Computed values

Q: What does r2SCAN on HSE06 geometries give for In on Ga's site next to Mn on Ga's site in wurtzite GaN (space group P63mc) (charge +2, spin 1, about C1 symmetry, nucleus: Ga with 4 N at 1.92 to 2.05 Å, 3.21 Å from the atom with the most spin) (remark: the isotropic part lacks core polarization; in a test radical the isotropic part was over 25% off the all-electron value)?
A: The Fermi contact term for ⁶⁹Ga is 26.4 MHz and the ⁶⁹Ga anisotropic hyperfine parameter b (A∥ = a + 2b) is 2.19 MHz.